Calculated properties

Re₂Sn₂S₇Se (P3m1)
functional: rVV10
formation enthalpy: -0.30 eV/atom

Au₂InGaTe₄ (I-42m)
functional: GGA-PBEsol
formation enthalpy: -0.18 eV/atom

Mg₃Cu₄In (I4/mmm)
functional: LDA
formation enthalpy: -0.06 eV/atom

Nb6FeBi2 (P-62m)
functional: r2SCAN+rVV10
formation enthalpy: 0.14 eV/atom